Computed values

orthorhombic ZnSiAsP [I2₁2₁2₁] | DFT-r2SCAN | shear modulus: 54 GPa | E-modulus: 133 GPa